Crystal & Space group & Functional & Energy of formation [eV/atom] \\
\hline
ordered Hg$_{0.25}$Zn$_{0.75}$Se & #8 & r2SCAN+D4 & -0.67 \\